DFT results

| Compound | Space group | System | Functional | Remark | Result |
|---|---|---|---|---|---|
| TiSi2 | Fddd | S trapped at a vacancy of Si, S next to 5 Ti and 7 Si | r²SCAN | not checked against measurements | vacancy trapping energy of interstitial sulfur neglecting zero-point energy (positive when trapping is favorable) 4.94 eV; E<sub>b</sub> of interstitial S to the vacancy (with ZPE, E<sub>b</sub> > 0 for attraction) 4.94 eV |
| W | Im-3m | S trapped at a vacancy, S next to 9 W | r2SCAN+rVV10 on rescaled r2SCAN geometries | not checked against measurements | vacancy trapping energy of interstitial sulfur neglecting zero-point energy (positive when trapping is favorable) 7.23 eV; S–vacancy binding energy (relative to interstitial S, positive for attraction, with r2SCAN ZPE correction) 7.28 eV |